Computed values

1. zinc-blende GaP [F-43m], interstitial B, charge +1: r2SCAN B–P interatomic distance (2 closest P neighbours) 1.87 Å, stretching force constant between boron and each of its 2 nearest phosphorus atoms 13.2 eV/Å², distance between B and its nearest Ga neighbour 1.97 Å, spring constant for stretching between boron and the closest gallium atom 14.1 eV/Å²